Simulation summary

The band of the umbrella of CH3 bonded to N (2 modes per cell) at the reacting site before the step O-H* + (O)2Hf(NEtMe)2* → (O)3Hf(NEtMe)* + HNEtMe (earlier: Hf(NEtMe)4 binds at O-H and loses NEtMe as HNEtMe, then the grafted group loses NEtMe as HNEtMe to another O-H) on a-SiO2 terminated by OH at an areal density of 4.1 nm⁻² (simulation cell of 1.5 nm²) was studied in rev-vdW-DF2 (remark: not checked against measurements; one small patch, and a learned potential made the glass), where its IR intensity per cell from the dynamic dipole normal to the surface equals 1.2 km/mol.